Q: What does HSE06 give for vacant O site near the boundary between non-crystalline HfO2 and non-crystalline SiO2 (a-HfO2 side, 5.5 Å from interface 1, site with 3 Hf nearest neighbors) (remark: one site in one model; a lower structure may be missing; this method missed its lab check)?
A: The effective correlation energy U (charge +1) is 0.63 eV.

Task: estimate the r2SCAN result for Mo(211) (bcc, clean flat surface) ((1×1) slab) (remark: not checked against measurements).
Answer: fraction of electrons reflected into another band 0.16